We ran r2SCAN meta-GGA on the Mg-Ta-Al compound Mg₃Ta₂Al₁₈ [Fd3̄m, #227] and found that its average on-site force constant of Mg is 44 N/m, its average on-site force constant of Ta is 327 N/m and its average on-site force constant of Al is 103 N/m.
When β-BaMo₂TeO₉ is calculated with r2SCAN meta-GGA (remark: signs depend on the cell's orientation), the d22 (SHG) is -3.75 pm/V, the d23 (SHG) is -2.72 pm/V, the d14 (SHG) is 1.88 pm/V and the d16 (SHG) is -1.07 pm/V.
When Cu₂ZnMnTe₄ (copper zinc manganese telluride) [I4̄2m, #121] is calculated with r2SCAN+rVV10, the average on-site force constant of Cu is 82 N/m, the average on-site force constant of Zn is 81 N/m, the average on-site force constant of Mn is 108 N/m and the average on-site force constant of Te is 112 N/m.
We ran r2SCAN+rVV10 on spinel Dy₂CdS₄ and found that its formation energy is -1.95 eV/atom.
When Y₂CBr₂ [R3̄m, #166] is calculated with r2SCAN+rVV10, the upper limit of the phonon spectrum is 547 cm-1, the maximum ωLO(Γ) is 547 cm-1, the average phonon frequency is 196 cm-1, the first-moment Debye temperature is 376 K, the largest phonon band gap is 11 cm-1 and the zero-point energy is 36.4 meV atom⁻¹.
We ran r2SCAN meta-GGA on Bi₁₂RuO₂₀ (bismuth ruthenium oxide) [I23, #197] and found that its volume per atom is 16.2 Å³/atom.
We ran r2SCAN+rVV10 on Rb2SiAs2 [Ibam] (at 300 K) and found that its median vg of heat-carrying phonons along the direction of lowest κ is 1.2 km/s and its τ_median of heat carriers along the axis of smallest κ is 6.2 ps.
We ran r2SCAN meta-GGA on Ag₂ZnSiS₄ [Pmn2₁, #31] (temperature: 300 K) and found that its κL,a is 1.3 W m⁻¹ K⁻¹, its κL along b is 0.68 W m⁻¹ K⁻¹ and its κL along c is 0.97 W m⁻¹ K⁻¹.